DFT results

Within DFT (r2SCAN), orthorhombic CaInAlS4 (#63) is found to have an average QTAIM charge of Ca of 1.55 e, an average QTAIM charge of In of 1.39 e, an average QTAIM charge of Al of 2.35 e and an average QTAIM charge of S of -1.32 e.